Simulation summary

## Si3H8 adsorbed on Co/Si-terminated CoSi(100) precovered with 1.9 (EtCp) per nm², 1.56 nm² cell
rev-vdW-DF2 results
remark: it may split as it lands
shortest interfacial Si–Co bond, adsorbate Si to surface Co: 2.25 angstrom
shortest interfacial H–Co bond, adsorbate H to surface Co: 1.51 angstrom
shortest bond between an Si atom of the adsorbate and an Si atom of the surface: 2.39 angstrom
longest intra-adsorbate Si-H bond length: 1.88 angstrom
maximum Si-Si bond length within the adsorbate: 2.65 angstrom